When the (11-20) surface of HfTiH4 (R-3m) (9.9 Å film) is calculated with GGA-PBE, the surface energy per unit area is 1.61 J/m².
We ran optB88-vdW on monoclinic HfVS4 (C2/m, no. 12) and found that its magnetic moment per atom is 0.17 μB per atom.